[PBEsol] tetragonal SrCuO₂: density of electronic states g(E) within roughly 0.2 eV on either side of the Fermi level = 0.176 states/eV per atom, Fermi velocity averaged over the Fermi surface = 6.816 10⁵ m/s
[LDA] RbCdAs (space group P4/nmm) (remark: doubtful: it includes the strain energy of another functional's geometry): ΔEf = -0.47 eV atom⁻¹
[PET-OMat-S (machine-learned potential)] In₄AsPSb₂ (space group Cm, no. 8), sheared by +3.6% between the [010] and [100] axes (remark: without LO-TO splitting): ω_max(Γ) = 280 1/cm
[HSE06] Hf₂ZnIn (space group P4/mmm, no. 123) (remark: doubtful: it includes the strain energy of another functional's geometry): ΔEf = -0.16 eV atom⁻¹
[PBEsol] V4AlZn5 (space group P1): calculated energy gap = 0.00 eV
[r2SCAN+rVV10] Pd₂SiGeS₆ (space group Cm, no. 8): mean nearest-neighbour (NN) distance of germanium for a coordination number of 4 = 2.229 Å, mean nearest-neighbour (NN) distance of silicon for a coordination number of 4 = 2.149 Å
[HSE06] TiCoNiAl (space group Pmmm): calculated energy gap = 0.00 eV
[r2SCAN+D3(BJ)] Sn3SeS5 (space group R3), -1.5% uniaxial strain along [11-20]: elastic strain energy = 2.016 meV/atom, uniaxial stress (tension positive) = -1.832 GPa
[r²SCAN] YScO₃ (space group Imma, no. 74): min. optical phonon freq. at Γ (imag. as negative) = -100.5 1/cm, one-third of the trace of the high-frequency dielectric tensor = 4.344, mean long-wavelength refractive index = 2.084
[PBEsol] Al₄C₂SSe (space group I4̄, no. 82) (remark: without LO-TO splitting): ω_max(Γ) = 757 1/cm
[HSE06] K₃RbBeAs₂ (space group R3m, no. 160), cell parameters taken from K₃RbBeP₂: calculated smallest direct gap = 1.810 eV
[PET-OMat-S (machine-learned potential)] CaAgZnSi₂ (space group I4̄m2, no. 119), +3% biaxial (001) strain at constant perpendicular cell length: elastic strain energy = 14.79 meV/atom, direction-averaged in-plane stress σip (positive for tension) = 3.987 GPa